Computed values

Formula	Symmetry	System	Theory	Remark	Result
ordered Al0.375In0.125Ga0.5As	P3m1	-	GGA-PBE	-	volume 24.3 A^3/atom
TiTaC2	P4/mmm	(110) surface, 8.8 Å film	revPBE	doubtful: it includes the strain energy of another functional's geometry	surface formation energy 1.41 J m-2